Simulation summary

We ran r2SCAN+rVV10 on a t-Hf0.5Zr0.5O2 (100) slab in vacuum (P42/nmc, 8 cation layers) (hkl relative to a 3.6 Å × 3.6 Å × 5.2 Å cell, alternating Hf and Zr cation planes, each surface covered with 3 HCl per 37 Å² cell) (remark: not checked against measurements) and found that its average net Bader charge of surface OH3 not coordinated to any cation is 0.74 e.

We ran r2SCAN+rVV10 on (1-102)-oriented α-phase Al2O3 (initially adsorbate-free) with 2 Cl substituted per O removed, at 6.6 O removed per nm² (1.22 nm² supercell) (remark: a rebuilt layer, which a real surface needn't reach) and found that its surface-modification-induced change in vacuum level relative to the electrostatic potential at the slab center is 2.34 eV.